DFT results

Ba2Lu2O5 (space group P4/mmm), chlorine-for-oxygen substitution (6-fold site), 1-in-20 replacement by r2SCAN meta-GGA (remark: doubtful) => net μ_spin per cell 0.111 μB, largest local magnetic moment (spin contribution) 0.005 μB
cubic gallium(III) antimonide, tantalum-for-gallium substitution, Ta doping level: 6.25% by MS0 => net μ_spin per cell 2 μB, largest local magnetic moment (spin contribution) 1.134 μB
Sn4GeS5Se5, neutral vacant sulfur site (site 1 of 5) in a sheet, simulation box of 30 atoms by HSE06 hybrid DFT (remark: doubtful) => net μ_spin per cell 0.000 μB, largest local magnetic moment (spin contribution) 0.000 μB
In8PAs7 (space group Amm2), Fe substituting for In (site 3 of 5), 1 in 16 by r2SCAN+rVV10 => net μ_spin per cell 5 μB, largest local magnetic moment (spin contribution) 3.597 μB
lead diselenide (PbSe2) (space group I4/mcm), vanadium-for-lead substitution, V doping level: 6.25% by DFT-LDA (remark: doubtful: the moment doesn't fit the electron count, so bands are partly filled on this k-mesh) => net μ_spin per cell 2 μB, largest local magnetic moment (spin contribution) 1.869 μB
ScGa2AlN4 (space group Amm2), neutral Al vacancy, 32-atom cell by DFT (PBEsol) => net μ_spin per cell 3 μB, largest local magnetic moment (spin contribution) 0.517 μB
CaAlSiO4F (space group C2/c), nickel-for-aluminum substitution, 1-in-6 replacement by r2SCAN meta-GGA => net μ_spin per cell 3 μB, largest local magnetic moment (spin contribution) 2.083 μB
Mn2CoAl (space group F-43m), gallium-for-manganese substitution (next to 4 Co and 4 Mn), 1-in-16 replacement by vdW-DF-cx (remark: doubtful: the moment doesn't fit the electron count, so bands are partly filled on this k-mesh) => net μ_spin per cell 51.85 μB, largest local magnetic moment (spin contribution) 2.916 μB
Mg4TiSiO8 (space group C2/m), bismuth-for-silicon substitution, 1-in-4 replacement by r2SCAN meta-GGA => net μ_spin per cell 1 μB, largest local magnetic moment (spin contribution) 0.206 μB
chalcopyrite CuGaS2 (space group I-42d), Ru substituting for Cu, 1 in 10 by DFT-LDA => net μ_spin per cell 3 μB, largest local magnetic moment (spin contribution) 1.706 μB
BaAlBO3F2 (space group P-62c), phosphorus-for-oxygen substitution, 1-in-18 replacement by DFT (PBEsol) => net μ_spin per cell 1 μB, largest local magnetic moment (spin contribution) 0.265 μB
spinel nickel orthogermanate, zinc-for-germanium substitution, 1-in-4 replacement by LDA+U => net μ_spin per cell 14 μB, largest local magnetic moment (spin contribution) 1.679 μB